IrAl3 in P63/mmc, partner: Mg(0001), face: (1 1 0) / r2SCAN+rVV10 / interfacial adhesion work W_adh with Mg(0001) at the r²SCAN+rVV10 level: 1.69 J m-2 / r2SCAN+rVV10 wetting ratio with Mg(0001): 1.20 / interfacial energy γ with the magnesium (0001) surface calculated using r2SCAN+rVV10: 0.58 J m-2
YNi2Si2 in Pbcm / r2SCAN+rVV10 / interfacial adhesion work W_adh with Mg(0001) at the r²SCAN+rVV10 level: 1.42 J m-2 / interfacial energy γ with the magnesium (0001) surface calculated using r2SCAN+rVV10: 0.84 J m-2 / r2SCAN+rVV10 wetting ratio with Mg(0001): 1.01
Ba3LaN2Br in R3m, partner: Mg(0001) / r2SCAN+rVV10 / interfacial adhesion work W_adh with Mg(0001) at the r²SCAN+rVV10 level: 1.33 J m-2
HoPtAl2 in Cmcm, partner: Mg(0001) / r2SCAN+rVV10 / interfacial adhesion work W_adh with Mg(0001) at the r²SCAN+rVV10 level: 2.00 J m-2
Sc6Al2O in Fm-3m, partner: Mg(0001) / r2SCAN+rVV10 / interfacial adhesion work W_adh with Mg(0001) at the r²SCAN+rVV10 level: 2.03 J m-2 / r2SCAN+rVV10 wetting ratio with Mg(0001): 1.44
MgMoN2 in P63/mmc / r2SCAN+rVV10 / interfacial adhesion work W_adh with Mg(0001) at the r²SCAN+rVV10 level: 1.14 J m-2
Ti4Mn2O in Fd-3m, partner: Mg(0001) / r2SCAN+rVV10 / interfacial adhesion work W_adh with Mg(0001) at the r²SCAN+rVV10 level: 2.51 J m-2
Sc2Mg2N in R-3m / r2SCAN+rVV10 / interfacial adhesion work W_adh with Mg(0001) at the r²SCAN+rVV10 level: 2.42 J m-2 / r2SCAN+rVV10 wetting ratio with Mg(0001): 1.71